DFT results

| formula | space group | system | method | energy relative to the P63/m structure [meV/atom] |
|---|---|---|---|---|
| cubic Ge3N4 | I-43d, #220 | - | PBEsol | 44.84 |
| willemite-II Si3N4 | I-43d | - | r2SCAN | 99.77 |
| β-Sn3N4 | - | started as P63 | r2SCAN | -0.03 |